We ran r2SCAN+rVV10 on layered hexagonal (held flat) GaN with Ca on 8.33% of the cation sites and Si on 8.33% of the cation sites (clamped to the wurtzite phase's (0001) plane at 0% biaxial strain, one quasi-random Ga40Ca4Si4N48 cell) and found that its effective coordination number of Ga is 3.2, its mean bond length of Ga is 1.861 Å, its effective coordination number of Ca is 4.2, its mean bond length of Ca is 2.177 Å, its effective coordination number of Si is 3.5 and its mean bond length of Si is 1.745 Å. We ran r2SCAN+rVV10 on rock salt GaN with Zn on 25% of the cation sites and Mo on 8.33% of the cation sites (stress-free, one quasi-random Ga32Zn12Mo4N48 cell) and found that its effective coordination number of Ga is 5.6, its mean bond length of Ga is 2.098 Å, its effective coordination number of Zn is 5.7, its mean bond length of Zn is 2.186 Å, its effective coordination number of Mo is 4.2 and its mean bond length of Mo is 1.945 Å. We ran r2SCAN+rVV10 on calcium and silicon co-doped GaN, hexagonal BN-like polymorph with planarity enforced, 16.7% and 16.7% of cation sites respectively (lattice-matched in plane to wurtzite (0001), biaxially strained by 0%, one SQS supercell (Ga32Ca8Si8N48)) and found that its effective coordination number of Ga is 3.3, its mean bond length of Ga is 1.885 Å, its effective coordination number of Ca is 4.3, its mean bond length of Ca is 2.241 Å, its effective coordination number of Si is 3.7 and its mean bond length of Si is 1.749 Å. When Li/Hf co-doped zinc-blende GaN (12.5% Li and 25% Hf, as fractions of cation sites) (zero stress, one Ga30Hf12Li6N48 special quasirandom structure (SQS)) is calculated with r2SCAN+rVV10, the effective coordination number of Ga is 3.8, the mean bond length of Ga is 1.952 Å, the effective coordination number of Li is 3.7, the mean bond length of Li is 2.054 Å, the effective coordination number of Hf is 3.9 and the mean bond length of Hf is 2.040 Å.